Task: estimate the HSE03 result for the (100) surface plane of MgAg2Cu (I4/mmm) (d_slab = 10.0 Å).
Answer: electronic DOS in a window of about ±0.2 eV centered on the Fermi energy 0.310 states/eV per atom

Q: What does HSE give for the (100) surface plane of PdPb2 (I4/mcm) (d_slab = 10.3 Å) (remark: doubtful)?
A: The electronic DOS in a window of about ±0.2 eV centered on the Fermi energy is 0.513 states/eV per atom.

Task: estimate the HSEsol result for the (101) surface plane of Sc5Ru4Pt (P4/mmm) (d_slab = 9.4 Å).
Answer: electronic DOS in a window of about ±0.2 eV centered on the Fermi energy 0.574 states/eV per atom

Task: estimate the HSE result for the (10-10) surface plane of MgCu5 (R32) (d_slab = 3.9 Å).
Answer: electronic DOS in a window of about ±0.2 eV centered on the Fermi energy 0.296 states/eV per atom

Task: estimate the r²SCAN result for a (100) thin film of Fe5Rh (thickness ≈ 13 Å, Cu substituted for the outermost Fe).
Answer: electronic DOS in a window of about ±0.2 eV centered on the Fermi energy 0.493 states/eV per atom, spin polarization P close to the Fermi level -45.85 % and maximum spin magnetic moment on a single atom 2.899 Bohr magnetons

Q: What does r²SCAN give for the (110) surface of TiPd (P4/mmm) (3.9 Å film)?
A: The electronic DOS in a window of about ±0.2 eV centered on the Fermi energy is 1.653 states/eV per atom.

Task: estimate the GGA-PBEsol result for a (010) film of TiRu3Al2 (about 13 Å thick ({110} on the underlying cubic axes), with Ag for the outermost Al).
Answer: electronic DOS in a window of about ±0.2 eV centered on the Fermi energy 0.986 states/eV per atom

Q: What does GGA-PBEsol give for the (11-20) surface plane of BaRh2Zn (R3m) (d_slab = 6.6 Å)?
A: The electronic DOS in a window of about ±0.2 eV centered on the Fermi energy is 1.043 states/eV per atom.

Task: estimate the HSE result for the (110) surface plane of ZrCoNiZn (F-43m) (d_slab = 8.5 Å).
Answer: electronic DOS in a window of about ±0.2 eV centered on the Fermi energy 0.487 states/eV per atom

Q: What does r²SCAN give for the (11-20) surface plane of La3ZnN (R-3c) (d_slab = 14.1 Å)?
A: The electronic DOS in a window of about ±0.2 eV centered on the Fermi energy is 0.730 states/eV per atom.

Q: What does r²SCAN give for ThIr2Ge2 (P4/nmm) (remark: doubtful)?
A: The electronic DOS in a window of about ±0.2 eV centered on the Fermi energy is 0.463 states/eV per atom.

Q: What does DFT-LDA give for the (10-10) surface plane of Zr2Pd4ZnAl (P-3m1) (d_slab = 3.7 Å)?
A: The electronic DOS in a window of about ±0.2 eV centered on the Fermi energy is 0.807 states/eV per atom.

Q: What does GGA-PBEsol give for the (100) surface plane of Nb3Ge2 (P4/mbm) (d_slab = 6.8 Å)?
A: The electronic DOS in a window of about ±0.2 eV centered on the Fermi energy is 1.023 states/eV per atom.

Q: What does r²SCAN give for the (100) surface plane of KAu3Sn3 (Pmmn) (d_slab = 7.0 Å) (remark: doubtful: the k-mesh, or the interpolation on it, may be too coarse)?
A: The electronic DOS in a window of about ±0.2 eV centered on the Fermi energy is 0.333 states/eV per atom.

Q: What does HSE give for the (101) surface plane of Fe5Pt3Pd2 (P4/mmm) (d_slab = 10.6 Å)?
A: The electronic DOS in a window of about ±0.2 eV centered on the Fermi energy is 0.341 states/eV per atom, the spin polarization P close to the Fermi level is -28.22 % and the maximum spin magnetic moment on a single atom is 3.641 Bohr magnetons.

Task: estimate the GGA-PBEsol result for the (010) surface plane of Co2PtNi3 (Amm2) (d_slab = 6.4 Å) (remark: doubtful).
Answer: electronic DOS in a window of about ±0.2 eV centered on the Fermi energy 1.296 states/eV per atom

Q: What does r²SCAN give for the (010) surface of La2AgSi2 (C2/m) (6.6 Å film)?
A: The electronic DOS in a window of about ±0.2 eV centered on the Fermi energy is 0.714 states/eV per atom.

Q: What does r2SCAN+SOC give for the (110) surface of Ta2MoGa (P4/mmm) (9.4 Å film)?
A: The electronic DOS in a window of about ±0.2 eV centered on the Fermi energy is 0.695 states/eV per atom.

Q: What does r²SCAN give for the (101) surface plane of Hf4MoGe3 (I4/mcm) (d_slab = 7.0 Å)?
A: The electronic DOS in a window of about ±0.2 eV centered on the Fermi energy is 0.657 states/eV per atom.

Task: estimate the HSE result for the (100) surface plane of HfRuPtSi2 (I-4m2) (d_slab = 3.9 Å) (remark: doubtful).
Answer: electronic DOS in a window of about ±0.2 eV centered on the Fermi energy 0.279 states/eV per atom

Task: estimate the r²SCAN result for the (101) surface plane of ScTi2Ga4 (I4/mmm) (d_slab = 12.5 Å).
Answer: electronic DOS in a window of about ±0.2 eV centered on the Fermi energy 0.856 states/eV per atom

Q: What does GGA-PBEsol give for the (0001) surface plane of TaZn3 (P6_3/mmc) (d_slab = 20.0 Å) (remark: doubtful)?
A: The electronic DOS in a window of about ±0.2 eV centered on the Fermi energy is 0.541 states/eV per atom.

Task: estimate the DFT-LDA result for a (100) thin film of Hf2In5 (thickness ≈ 10 Å, Tl substituted for the outermost In).
Answer: electronic DOS in a window of about ±0.2 eV centered on the Fermi energy 0.766 states/eV per atom

Task: estimate the WC result for the (100) surface plane of Ta2NbGe2 (P4/mbm) (d_slab = 10.2 Å).
Answer: electronic DOS in a window of about ±0.2 eV centered on the Fermi energy 0.604 states/eV per atom